Calculated properties

We ran rVV10 on Nb2CSTe (Cm) and found that its volume is 18 Å³ per atom.

When tetragonal ordered Mg₀.₅Hg₀.₅Se (I-42d) is calculated with PET-OMat-S (machine-learned potential), the volume is 29 Å³ per atom.